First-principles data

DFT-r2SCAN gives niobium interstitial migration in Ti2N in P42/mnm, tetragonal a μ(Nb) at the transition state of 0 Bohr magnetons, a relaxation volume ΔV_rel at the transition state of 15.2 Å³, a shortest Nb–Ti separation in the transition-state geometry of 2.31 Å and a shortest Nb–N separation in the transition-state geometry of 2.39 Å.